DFT results

ordered In0.75Ga0.25N (P-4m2), B_Ga, 1 in 8 | r²SCAN | substitution energy 1.5 eV
In7P6As (R3m), Pb_In (site 2 of 7), 1 in 21 | LDA (remark: doubtful: it includes the strain energy of another functional's geometry) | substitution energy 1.3 eV
Mg3Zn8Al (R3m), Sn substituting for Al, 1 in 4 | HSE (remark: doubtful: it includes the strain energy of another functional's geometry) | substitution energy 0.1 eV
gamma-nickel orthosilicate, C_Si, 1 in 4 | r²SCAN | substitution energy 7.0 eV
wolframite-type ScTaO4 (P2/c), Ce substituting for Sc, 1 in 4 | HSE (remark: doubtful: it includes the strain energy of another functional's geometry) | substitution energy 0.0 eV
SnAl3Ga2Ba5 (P-6m2), Cd_Ga, 1 in 6 | GGA-PBEsol | substitution energy 0.6 eV
Zn3S2Se (P-4m2), Br substituting for S (site 2 of 2), 1 in 16 | GAM (remark: doubtful: it includes the strain energy of another functional's geometry) | substitution energy 1.6 eV
Hg3Cd4S5Se2 (Cm), P_S (site 4 of 5), 1 in 15 | r²SCAN | substitution energy 1.6 eV
PdTi4S8 (C2/m), P_S (site 1 of 3), 1 in 16 | HSE (remark: doubtful: it includes the strain energy of another functional's geometry) | substitution energy 1.4 eV
HfP2S6 (Fdd2), As_P, 1 in 8 | r²SCAN | substitution energy 1.1 eV
ordered Ba2.5Sr2.5Mg (C2/m), Sc_Sr (13-fold site), 1 in 15 | r²SCAN+rVV10+SOC (remark: doubtful: it includes the strain energy of another functional's geometry) | substitution energy 1.2 eV
CaZnIn5 (P4/mmm), Au substituting for Zn, 1 in 4 | r²SCAN+D3(BJ) | substitution energy -0.8 eV